DFT results

We ran r²SCAN+rVV10 with the RPA's correction on V_In^0 in In4AsSe3 in I4/mmm and found that its RPA-corrected indium vacancy formation energy is 0.14 eV.